DFT (PBEsol) run on Mg2Pb4S3Se3 (Cm) finished: transverse speed of sound in a polycrystal = 2.042 km/s, elastic Debye temperature = 234.3 K
DFT (PBEsol) run on ZrNbVN3 (P6322) finished: transverse speed of sound in a polycrystal = 4.725 km/s, elastic Debye temperature = 715.4 K